| Formula | System | Method | Remark | Segregation energy relative to a substitutional site in bulk Ru (negative = favorable segregation) [eV] |
|---|---|---|---|---|
| gallium impurity at the (11-21)[1-100] symmetric tilt boundary in hexagonal close-packed ruthenium | substituting for Ru 0.7 Å from the boundary plane, one solute atom per 0.84 nm² | r2SCAN meta-GGA | this method missed its lab check | -0.62 |